{"compound": "rhombohedral Cd₂Zn₂S₃Te", "space_group": "R3m", "method": "SevenNet-l3i5 (machine-learned potential)", "remark": "without LO-TO splitting", "highest zone-center phonon [cm⁻¹]": 309}
{"compound": "monoclinic YInSc₂Al₂N₆", "space_group": "Cm", "method": "PET-OMat-S (machine-learned potential)", "formation energy [eV per atom]": -1.19}
{"compound": "cubic VMnAl₂", "space_group": "F4̄3m", "system": "-3% uniaxial strain along [110], other dimensions held", "method": "optB86b-vdW", "computed smallest direct gap [eV]": 0.541}
{"compound": "orthorhombic Hf₂CuAl", "space_group": "Pmmm", "method": "DFT-r2SCAN", "density of states within about 0.2 eV of the Fermi level [states/eV per atom]": 0.668, "mean Fermi velocity [10⁵ m/s]": 4.245, "Drude plasma energy (mean over directions) [eV]": 4.772, "resistivity times mean free path, ρλ (mean over directions) [10⁻¹⁶ Ω m²]": 11.26}